First-principles data

Task: estimate the r2SCAN meta-GGA result for the (110) facet of krieselite (Al₂GeO₄F₂) (half a plane of O termination above Al, O, O, GeF₂, AlO, AlO, GeF₂, O, O, Al and 2 O).
Answer: filled surface states above valence top 0.68 eV and tensile surface stress averaged over directions 1.3 N/m

Task: estimate the r2SCAN+rVV10 result for the (001) facet of HgGeS (No. 59) (GeS termination above GeS and, on the other side, Hg termination above Hg).
Answer: mean surface energy 0.26 J/m² and mean tensile surface stress averaged over directions 0.0 N/m

Task: estimate the r2SCAN meta-GGA result for the (100) facet of Y₃ZnAl₂ (No. 123) (ZnAl₂ termination above 3 Y).
Answer: work function 4.21 eV

Q: What does r2SCAN meta-GGA give for the F–As complex (Fᵢ–As(N)) in alpha-GaN (remark: the host may rearrange around As_N–F_i(+1); As_N–F_i can rearrange into a lower defect; F_i can rearrange into a lower defect)?
A: The binding energy (positive if they attract) (As_N(0) + F_i(+1) → As_N–F_i(+1)) is 1.67 eV.

Q: What does HSE06 hybrid DFT give for the (0001) surface of PdAs2O6 (P-31m) (ending in half a plane of Pd over 3 O, from the bulk band edges)?
A: The electron affinity is 3.29 eV.

Task: estimate the r2SCAN+rVV10 with HSE06 band edges result for P-site Si (SiP) in Ba₃Sn₂P₄ (No. 14) (4e position (0.47, 0.07, 0.28), grown under conditions most conducive to this defect) (remark: further charges may be stable).
Answer: formation energy with Fermi level in mid gap 1.66 eV

Q: What does r2SCAN meta-GGA give for the (100) facet of Sr₂V₂O₇ (No. 2) (O termination above O and O, from the bulk band edges)?
A: The electron affinity is 3.55 eV.

Q: What does r2SCAN meta-GGA give for ilmenite-type MgGeO₃ (No. 148)?
A: The formation energy is -2.34 eV/atom.
In the lab, MgGeO3 (phase not stated) shows a formation enthalpy of -1208.3 kJ/mol (298 K).

Task: estimate the HSE06 hybrid DFT result for H on S's site in 2H-WS2 (P63/mmc).
Answer: transition level above valence band (+1/0) 0.28 eV, transition level below conduction band (+1/0) 1.30 eV, transition level above valence band (0/-1) 1.07 eV and transition level below conduction band (0/-1) 0.52 eV

Q: What does r2SCAN meta-GGA give for the neutral O vacancy (VO) in beta-Sr₂SiO₄ (No. 14) (Wyckoff position 4e at (0.29, 0.0, 0.57), O-rich limit)?
A: The unrelaxed formation energy is 6.30 eV and the change of net moment is 0.0 μB.

Task: estimate the r2SCAN+rVV10 with HSE06 band edges result for Ag on In's site in Ag2InGaSe4 (I-4) (in the growth that favours it most) (remark: further charges may be stable).
Answer: formation energy with Fermi level at valence band top (charge -1) 1.55 eV and formation energy with Fermi level at valence band top (charge -2) 2.52 eV

Q: What does r2SCAN+rVV10 with HSE06 band edges give for Mg-site Cr (CrMg) in MgMoTeO₆ (No. 18) (remark: further charges may be stable)?
A: The transition level above valence band (+3/+1) is 0.68 eV, the transition level below conduction band (+3/+1) is 3.51 eV, the transition level above valence band (+1/0) is 3.58 eV and the transition level below conduction band (+1/0) is 0.61 eV.

Task: estimate the r2SCAN meta-GGA result for the (110) facet of SmCoSi₂ (No. 63) (Sm termination above Si).
Answer: outer atoms move out from slab middle (Sm) -0.19 Å

Q: What does r2SCAN with HSE06 band edges give for Mg-site Al (AlMg) in BaMgO₂ (No. 63)?
A: The transition level above valence band (+1/0) is 4.66 eV and the transition level below conduction band (+1/0) is 0.03 eV.

Q: What does r2SCAN+U give for the (01-12) surface of ZrTiF6 (R-3m) (ending in F over ZrTiF4)?
A: The surface energy is 0.40 J/m2.

Task: estimate the r2SCAN with HSE06 band edges result for O-site F (F(O)) in ScVO₄ (No. 63) (frac. coords [0, 0.24, 0.04], Wyckoff symbol 8f) (remark: further charges may be stable).
Answer: unpaired electrons (charge +1) 0.00 and unpaired electrons (charge 0) 1

Task: estimate the r2SCAN meta-GGA result for the (101) facet of CuRuF₇ (No. 74) (F termination above Cu, from the bulk band edges).
Answer: ionization potential 8.77 eV

Q: What does r2SCAN+rVV10 give for the (110) surface of BaSr3Bi2O (I4mm) (ending in half a plane of Sr over BaSrBi2O, from the bulk band edges)?
A: The electron affinity is 1.47 eV.

Task: estimate the r2SCAN meta-GGA result for the (110) facet of CdZnSi₂As₄ (No. 82) (CdSiAs₂ termination above As, from the bulk band edges).
Answer: electron affinity 3.86 eV

Task: estimate the DD-RSH-CAM result for the Se vacancy (VSe) in Tb₃CuSiSe₇ (No. 173) (6c (0.1, 0.58, 0.74)) (remark: further charges may be stable; 4f levels left out).
Answer: transition level above valence band (+2/0) 1.19 eV and transition level below conduction band (+2/0) 1.36 eV

Q: What does r2SCAN meta-GGA give for the (110) facet of cubic Laves phase NbBe₂ (Be termination above NbBe)?
A: The work function is 4.74 eV.

Task: estimate the r2SCAN meta-GGA result for a statistically disordered mixed crystal of CoRhMnAl (No. 225).
Answer: mean nearest neighbour distances (Co–Mn) 2.50 Å, mean nearest neighbour distances (Co–Al) 2.52 Å, mean nearest neighbour distances (Rh–Mn) 2.57 Å and mean nearest neighbour distances (Rh–Al) 2.56 Å

Q: What does r2SCAN with HSE06 band edges give for the Hf vacancy (VHf) in Hf₃SiO₈ (No. 121) (defect at 4d (0, 0.5, 0.25), synthesis conditions under which it forms most readily) (remark: further charges may be stable)?
A: The formation energy with Fermi level at valence band top (charge +1) is 5.97 eV, the formation energy with Fermi level at valence band top (charge 0) is 7.39 eV, the formation energy with Fermi level at valence band top (charge -1) is 9.06 eV, the formation energy with Fermi level at valence band top (charge -2) is 10.86 eV, the formation energy with Fermi level at valence band top (charge -3) is 12.43 eV and the formation energy with Fermi level at valence band top (charge -4) is 14.14 eV.

Task: estimate the r2SCAN meta-GGA result for a neutral Mg vacancy in Mg15Cr (P-6m2) (site 2h at 1/3 2/3 0.25, Mg-rich).
Answer: formation energy 0.78 eV